{"compound": "Si", "system": "nearest-neighbor Sn_Si–Cᵢ pair, spin-polarized, total moment 1 μB at charge state +1 and 0 μB at charge state 0", "method": "HSE", "remark": "such values missed their lab check", "relaxation energy (charge +1, from the geometry of charge 0) [eV]": 0.10, "Huang Rhys factor (charge +1, from the geometry of charge 0)": 3.6, "effective phonon energy (charge +1, along the +1/0 configuration coordinate) [meV]": 29, "relaxation energy (charge 0, from the geometry of charge +1) [eV]": 0.11, "Huang Rhys factor (charge 0, from the geometry of charge +1)": 3.7, "effective phonon energy (charge 0, along the +1/0 configuration coordinate) [meV]": 29}
{"compound": "amorphous indium zinc oxide with an atomic In:Zn ratio of 1:3", "system": "O atom (neighbours Zn at 2.04 Å (which has 4 O), Zn at 2.12 Å (5 O), In at 2.14 Å (6 O), In at 2.17 Å (5 O)), quenched, defect-free, sample ID 5, 1 eV broadening applied, energy calibrant: measured ZnO peak", "method": "LAK with a full core hole on r2SCAN geometries", "remark": "such values missed their lab check; a learned potential made the glass", "onset of the O K-edge absorption (where the cross-section reaches 0.25 Mb) [eV]": 531.58, "centroid of the O K-edge absorption (over 528 to 548 eV) [eV]": 538.09, "peak energy of the O K-edge absorption (1st of 2 peaks) [eV]": 533.4, "peak energy of the O K-edge absorption (2nd of 2 peaks) [eV]": 538.3}